Calculated properties

In2CuZr (space group P4/mmm, tetragonal) | PBEsol | lowest optical phonon frequency at Γ (imaginary shown as negative) 81.05 1/cm
Pb3Zn2S5 (space group R3m) | r2SCAN+rVV10 | a-axis lattice constant 3.971 Å | c-axis length 53.00 Å | ρ_calc 6.280 g/cm^3 | average distance from each atom to its closest neighbor 2.512 Å
VRh (space group P4/mmm), on the lattice of VPt | WC | computed band gap Eg 0.00 eV
PbSi2Ge3 (space group Imm2, orthorhombic) | PET-OMAD-S (machine-learned potential) | enthalpy of formation 0.14 eV per atom
SnNi3CoY (space group P2/m, monoclinic) | PBEsol | computed band gap Eg 0.00 eV
Ac3LuO4Se2 (space group Cm) | r2SCAN+D3(BJ) (remark: doubtful: it includes the strain energy of another functional's geometry) | formation energy referenced to the P-3m1 phases of Ac2O2Se and Lu2O2Se 67.16 meV atom⁻¹
Hf3Zr2S6Se4 (space group P3m1) | r2SCAN+D3(BJ) (remark: without LO-TO splitting) | highest Γ-point phonon frequency 345 1/cm
SnTiHf2S4Se4 (space group C2/m, monoclinic) | SG4 (remark: doubtful: it includes the strain energy of another functional's geometry) | formation energy referenced to the P-3m1 phases of HfTiS2Se2 and HfSnS2Se2 21.68 meV atom⁻¹
IrTa (space group P4/mmm, tetragonal) | r²SCAN | ρ_calc 19.56 g/cm^3 | average distance from each atom to its closest neighbor 2.795 Å | a-axis lattice constant 2.871 Å | c-axis length 3.842 Å | average distance from the Ir site to its 12 nearest neighbors 2.821 Å
ZnCo4 (space group I4/m, tetragonal), pressure: 4 GPa | PBEsol | near-Fermi-level density of states (DOS, window half-width ≈ 0.2 eV) 1.125 states/eV per atom | spin polarisation near the Fermi level -65.34 % | largest atomic spin magnetic moment 1.515 μ_B
scheelite WCaO4, under +2.25% shear between [110] and [001] | HISS | computed direct band gap 6.705 eV | total energy per atom referenced to zero strain 0.681 meV atom⁻¹ | shear component of the stress tensor 0.742 GPa
Ga4N3As (space group P3m1, trigonal) | r²SCAN | cell volume per atom 13.8 Å³ per atom
W2P3 (space group P-6m2, hexagonal) | r2SCAN+SOC | cell volume per atom 15.6 Å³ per atom
LiPt2Ru (space group P4/mmm, tetragonal), fixed RuPt2Au cell | r²SCAN | average distance from each atom to its closest neighbor 2.723 Å | average distance from the Li site to its 12 nearest neighbors 2.859 Å
CaRhGa3 (space group I4mm) | LDA | near-Fermi-level density of states (DOS, window half-width ≈ 0.2 eV) 0.495 states/eV per atom
GdCsS2 (space group P6_3/mmc, hexagonal) | PBEsol (remark: without LO-TO splitting) | highest Γ-point phonon frequency 272 1/cm